{"formula": "amorphous SiO2 with 4.1 OH/nm²", "case": "band of the umbrella of CH3 bonded to C (mixed with the wag of CH2 bonded to C and N; 2 modes per cell) at the reacting site after the step O-H* + SiMe3(NEt2) → O-SiMe2(NEt2)* + CH4, slab model with a cell area of 1.5 nm²", "xc": "rev-vdW-DF2", "remark": "such values missed their lab check in r2SCAN+rVV10; one small patch, and a learned potential made the glass; the product may have lower forms", "harmonic vibrational frequency (intensity-weighted average) [cm⁻¹]": 1354}